Within DFT (LDA), rock-salt CaO with 4 Sr for Ca in 16 formula units (one quasi-random cell, stress-free) (remark: not checked against measurements) is found to have a mixing enthalpy at 0 K relative to 0.75 rock-salt CaO + 0.25 rock-salt SrO of 54.9 meV per formula unit.